Simulation summary

We ran r²SCAN on BaSrGaNbO<sub>6</sub> (space group No. 216) and found that its ion-clamped dielectric constant (r²SCAN) is 4.53.

We ran r²SCAN on Fe<sub>7</sub>Ga<sub>5</sub>Al<sub>19</sub> (space group No. 148) and found that its ion-clamped dielectric constant (r²SCAN) is 34.96.